Computed values

DFT (LDA) run on Y4PtSe2S [P2/m], neutral platinum-site vacancy, 32-atom supercell, referenced to the pure elements (remark: doubtful: it includes the strain energy of another functional's geometry) finished: formation energy = 2.71 eV
DFT-HSE06 run on Ba2Rh5Ge4 [Fmmm], neutral Rh vacancy (site 1 of 3), 33-atom cell, from the pure elements (remark: doubtful: it includes the strain energy of another functional's geometry) finished: formation energy = 2.19 eV
DFT (LDA) run on Sc3Zn2Ga [P4/mmm], neutral hydrogen at an interstitial site, 24-atom supercell, referenced to the pure elements (remark: doubtful: it includes the strain energy of another functional's geometry) finished: formation energy = -0.56 eV
DFT (LDA) run on HgZn3S4 [R3m], neutral Hg vacancy (site 2 of 2), 48-atom cell, from the pure elements (remark: doubtful: it includes the strain energy of another functional's geometry) finished: formation energy = 2.35 eV
DFT-r2SCAN run on Ti13Co2 [P-1], neutral Ti-on-Co antisite, 30-atom cell, Ti-rich finished: formation energy = 1.23 eV
SG4 run on Ta15Ru [Pm-3m], neutral tantalum-site vacancy (site 4 of 4), 32-atom cell, Ru-rich growth conditions (remark: doubtful: it includes the strain energy of another functional's geometry) finished: formation energy = 3.46 eV
DFT-HSE06 run on Hf5Zn [P4/mmm], neutral zinc-site vacancy, 24-atom cell, Zn-rich growth conditions (remark: doubtful: it includes the strain energy of another functional's geometry) finished: formation energy = 1.66 eV
PET-MAD-S 1.6+D3(BJ) (machine-learned potential) run on Cd2GeSe4 [I-42m], neutral selenium-site vacancy, 35-atom supercell, referenced to the pure elements finished: formation energy = 2.02 eV